Calculated properties

r2SCAN predicts that Zr₃TiCo₄Ge₄ (space group Cm) has a formation energy of -0.57 eV atom⁻¹. PBEsol predicts that MgPd₂As (space group Cmcm) has a formation energy of -0.55 eV atom⁻¹. r2SCAN predicts that Ti on the Sb site (Ti_{Sb}) in famatinite Cu₃SbS₄ (1 in 4) has an energy of substitution of -3.60 eV. mBEEF gives Zr₂Pt₁₂CuAg (space group I4/mmm) (remark: doubtful: it includes the strain energy of another functional's geometry) a formation energy of -0.61 eV atom⁻¹.